Rh2O3(II)-type Fe2O3, +1% uniaxial deformation along [100] by DFT (PBEsol) → magnetic moment per atom 0.4 μ_B/atom [measured: unstrained Fe2O3 (maghemite (γ)): saturation moment per atom 0.5 μB]
ScNi2Cd (space group Fm-3m), lattice parameters set to ScPd2Cd values by r2SCAN meta-GGA → magnetic moment per atom 0.2 μ_B/atom
Pd2Pt3Ni2 (space group I4mm), lattice parameters set to Co2Pt3Ni2 values by r2SCAN meta-GGA → magnetic moment per atom 0.4 μ_B/atom
FeTa2TeS5 (space group Cm) by HISS → magnetic moment per atom 0.2 μ_B/atom
PuAu5 (space group P6/mmm) by SCAN+rVV10 → magnetic moment per atom 1.0 μ_B/atom
CoAu2CuSn2 (space group C2/m) by DFT (PBEsol) → magnetic moment per atom 0.0 μ_B/atom
VPtGa (space group Cmcm) by HSE12s → magnetic moment per atom 0.0 μ_B/atom
V5Au7 (space group C2/m) by DFT (PBEsol) → magnetic moment per atom 0.4 μ_B/atom
MnCo (space group Pm-3m) by MVS → magnetic moment per atom 2.5 μ_B/atom
YFeI (space group P-3m1), lattice parameters set to YGaI values by HSE06+D3(BJ) → magnetic moment per atom 0.7 μ_B/atom
ZrMn6Ge6 (space group P6/mmm), ferromagnetic alignment by HSE06 hybrid DFT → magnetic moment per atom 1.8 μ_B/atom
Ti7FeN2 (space group Fm-3m) by r2SCAN meta-GGA (remark: not the ground state) → magnetic moment per atom 0.2 μ_B/atom
NiCo2Cu2Al (space group Imm2), lattice parameters set to IrCo2Cu2Al values by HSEsol → magnetic moment per atom 0.8 μ_B/atom
MoReS4 (space group P-6m2) by rev-vdW-DF2 → magnetic moment per atom 0.0 μ_B/atom
BaFeGeO6 (space group P312), lattice parameters set to BaRuGeO6 values by r2SCAN meta-GGA → magnetic moment per atom 0.2 μ_B/atom
Co3PdPt2 (space group Amm2), spin-polarized, FM by HSE06 hybrid DFT → magnetic moment per atom 1.3 μ_B/atom